product complex of the gas-phase protolysis RhCp(CO)2 + N2H4 → Rh(NH2NH)(CO)2 + CpH, in the singlet electronic state / PBE0-D3(BJ)//ωB97X-D3(BJ) (remark: not checked against measurements) / enthalpy at 298 K relative to the separated reactants 59.1 kJ/mol
ligand-transfer intermediate in the gas-phase reaction MoOCl4 + AlI3 → MoOCl3I + AlClI2, singlet state, old and new bonds both present / ωB97M-V//ωB97X-D3(BJ) (remark: not checked against measurements) / enthalpy at 298 K relative to the separated reactants -71.7 kJ/mol